| Formula | Symmetry | Case | Theory | Result |
|---|---|---|---|---|
| Cu-Au-In-Sn compound Cu2Au2In3Sn | Pmm2 | - | PET-OMat-S (machine-learned potential) | lowest optical-branch frequency at the BZ center (negative for an imaginary mode) 13.81 1/cm |
| Ni-Pt compound Ni2Pt | P-3m1 | - | DFT-LDA | density of states within about 0.2 eV of the Fermi energy 1.645 states/eV per atom; average electron speed at the Fermi level 2.725 10⁵ m/s; spin polarization around the Fermi energy -72.00 %; largest on-site spin moment 0.722 Bohr magnetons |
| MnCu14Sn | P4/mmm | - | GGA-PBEsol | volume 12.1 Å³ per atom |
| Cu2TiTe3 (copper titanium telluride) | P2_1/m | in the Cu2ZrTe3 lattice | HSE06+D3(BJ) | calculated minimum direct energy gap 0.644 eV |